Simulation summary

formula  symmetry  system  expt.  theory  result
SiSeS  P2₁/c, #14  -  SiSeS (phase not stated): density 2.67 g/cm³ (orthorhombic, shock-synthesised, X-ray density)  r2SCAN+rVV10  mass density 3.08 g/cm^3; energy above the convex hull of competing phases 5 meV atom⁻¹; atomisation energy per atom 4.15 eV atom⁻¹
Ba₅In₄Te₄S₇  Imm2, #44  -  -  DFT (r2SCAN)  mass density 4.83 g/cm^3; energy above the convex hull of competing phases -5 meV atom⁻¹; atomisation energy per atom 4.04 eV atom⁻¹
low-BaSi₂O₅  -  -  density 3.7 g/cm³ (orthorhombic, 298 K)  DFT (r2SCAN)  mass density 3.76 g/cm^3; energy above the convex hull of competing phases -8 meV atom⁻¹; atomisation energy per atom 6.37 eV atom⁻¹
KTaO3  Pm-3m  -  density 7.013 g/cm³ (perovskite type, X-ray cell volume)  DFT (LDA)  mass density 7.21 g/cm^3; energy above the convex hull of competing phases -90 meV atom⁻¹
Y₃Fe₂Si₃  Cmcm, #63  -  -  DFT (r2SCAN)  mass density 5.09 g/cm^3; energy above the convex hull of competing phases 38 meV atom⁻¹; atomisation energy per atom 5.10 eV atom⁻¹; density of states at the Fermi energy 0.38 per eV per atom
Zn₂TaN₃  Cmc2₁, #36  -  -  DFT (r2SCAN)  mass density 7.78 g/cm^3; energy above the convex hull of competing phases -107 meV atom⁻¹; atomisation energy per atom 4.90 eV atom⁻¹
InGaTeSe  P-6m2  -  -  DFT (r2SCAN)  mass density 5.18 g/cm^3; energy above the convex hull of competing phases 26 meV atom⁻¹; atomisation energy per atom 3.07 eV atom⁻¹
Zr35Ti36CoAl36  R-3m  -  -  DFT (r2SCAN)  mass density 4.96 g/cm^3; energy above the convex hull of competing phases 50 meV atom⁻¹; atomisation energy per atom 5.00 eV atom⁻¹; density of states at the Fermi energy 0.89 per eV per atom
BaLa₂MgO₅  Immm, #71  -  -  r2SCAN+rVV10  mass density 6.22 g/cm^3; energy above the convex hull of competing phases 15 meV atom⁻¹; atomisation energy per atom 6.34 eV atom⁻¹
Cu₃TaSe₃S  R3m, #160  -  -  DFT (r2SCAN)  mass density 5.98 g/cm^3; energy above the convex hull of competing phases -1 meV atom⁻¹; atomisation energy per atom 4.40 eV atom⁻¹
ScSiTe₃  P3̄1m, #162  -  -  r2SCAN+rVV10  mass density 4.93 g/cm^3; energy above the convex hull of competing phases -35 meV atom⁻¹; atomisation energy per atom 4.09 eV atom⁻¹
LiZn₂AlSe₄  I4̄2m, #121  -  -  r2SCAN+rVV10  mass density 4.43 g/cm^3; energy above the convex hull of competing phases 6 meV atom⁻¹; atomisation energy per atom 3.47 eV atom⁻¹
Sc₃SiTe₂  I4/mmm, #139  -  -  DFT (r2SCAN)  mass density 4.80 g/cm^3; energy above the convex hull of competing phases 60 meV atom⁻¹; atomisation energy per atom 4.69 eV atom⁻¹; density of states at the Fermi energy 0.40 per eV per atom
YSc₂N₃  P3̄m1, #164  -  -  DFT (r2SCAN)  mass density 4.91 g/cm^3; energy above the convex hull of competing phases 54 meV atom⁻¹; atomisation energy per atom 6.48 eV atom⁻¹
fcc Pr  -  -  density 6.805 g/cm³ (β (fcc), X-ray diffraction)  DFT (r2SCAN)  mass density 6.38 g/cm^3; energy above the convex hull of competing phases 11 meV atom⁻¹; density of states at the Fermi energy 1.38 per eV per atom
Hf₂TiSi₂  P4/mbm, #127  -  -  DFT (r2SCAN)  mass density 8.92 g/cm^3; energy above the convex hull of competing phases 28 meV atom⁻¹; atomisation energy per atom 6.22 eV atom⁻¹; density of states at the Fermi energy 0.37 per eV per atom
zircon-type ScVO4  I41/amd  -  density 3600 kg/m³, or 3.6 g/cm³  DFT (r2SCAN)  mass density 3.78 g/cm^3; energy above the convex hull of competing phases -55 meV atom⁻¹; atomisation energy per atom 6.48 eV atom⁻¹
L12 ScAl3  Pm-3m  -  density 3.032 g/cm³ (X-ray density)  MS2  mass density 3.07 g/cm^3; density of states at the Fermi energy 0.31 per eV per atom
MgTi₃N  Pm3̄m, #221  -  -  DFT (r2SCAN)  mass density 4.14 g/cm^3; energy above the convex hull of competing phases 97 meV atom⁻¹; atomisation energy per atom 4.89 eV atom⁻¹; density of states at the Fermi energy 0.59 per eV per atom
Sc₁₁Ge₁₀  I4/mmm, #139  -  -  DFT (r2SCAN)  mass density 5.02 g/cm^3; energy above the convex hull of competing phases 17 meV atom⁻¹; atomisation energy per atom 4.85 eV atom⁻¹; density of states at the Fermi energy 0.51 per eV per atom
A15 Cr₃Ge  -  -  density 7.68 g/cm³ (cubic)  DFT-PBEsol  mass density 8.18 g/cm^3; energy above the convex hull of competing phases -144 meV atom⁻¹; density of states at the Fermi energy 0.75 per eV per atom
Ca₂Al₂Ge₃  C2/m, #12  -  -  DFT (r2SCAN)  mass density 3.68 g/cm^3; energy above the convex hull of competing phases 41 meV atom⁻¹; atomisation energy per atom 3.80 eV atom⁻¹; density of states at the Fermi energy 0.31 per eV per atom
Sc₃RhO₆  R3̄, #148  -  -  DFT (r2SCAN)  mass density 4.77 g/cm^3; energy above the convex hull of competing phases 5 meV atom⁻¹; atomisation energy per atom 6.57 eV atom⁻¹
Ta₄Ni₃  P6/mmm, #191  -  -  DFT-PBEsol  mass density 14.88 g/cm^3; energy above the convex hull of competing phases 54 meV atom⁻¹; density of states at the Fermi energy 0.93 per eV per atom
Ac₅Tc₂O₁₂  C2/m, #12  -  -  DFT (r2SCAN)  mass density 8.05 g/cm^3; energy above the convex hull of competing phases 9 meV atom⁻¹; atomisation energy per atom 6.40 eV atom⁻¹
ordered Ta₂Se₀.₅S₀.₅  P4/nmm, #129  -  -  rev-vdW-DF2  mass density 12.90 g/cm^3; energy above the convex hull of competing phases 25 meV atom⁻¹; density of states at the Fermi energy 0.61 per eV per atom
Zr₅Sn₂C₃  R3̄m, #166  -  -  DFT (r2SCAN)  mass density 7.09 g/cm^3; energy above the convex hull of competing phases -2 meV atom⁻¹; atomisation energy per atom 6.71 eV atom⁻¹; density of states at the Fermi energy 0.27 per eV per atom
Tl2TeO3  P21/c  -  -  r2SCAN+rVV10  mass density 8.22 g/cm^3; energy above the convex hull of competing phases -18 meV atom⁻¹; atomisation energy per atom 3.65 eV atom⁻¹
TiNbB₄  P6/mmm, #191  -  -  DFT (r2SCAN)  mass density 5.75 g/cm^3; energy above the convex hull of competing phases -4 meV atom⁻¹; atomisation energy per atom 6.93 eV atom⁻¹; density of states at the Fermi energy 0.23 per eV per atom
Mg15Zn9Se16S8  P1  no spin  -  r2SCANh  mass density 3.62 g/cm^3
TiV3N4  Pm-3m  no spin  -  DFT (r2SCAN)  mass density 6.03 g/cm^3; atomisation energy per atom 6.08 eV atom⁻¹; density of states at the Fermi energy 0.724 per eV per atom
CaFe₂(PO₄)₂  P2₁/c, #14  -  -  r2SCAN+U  mass density 3.73 g/cm^3; energy above the convex hull of competing phases 7 meV atom⁻¹